Calculated properties

An O atom (bonded to 3 In at 2.04 to 2.08 Å) in InGaZnO₄ quenched into the amorphous state at 270 K ps⁻¹ (defect-free, quenched sample 2) was studied in r²SCAN (remark: such values missed their lab check; a learned potential made the glass), where its ¹⁷O quadrupolar coupling constant C_Q equals 4.54 MHz and its asymmetry ηQ of the quadrupole coupling tensor equals 0.14.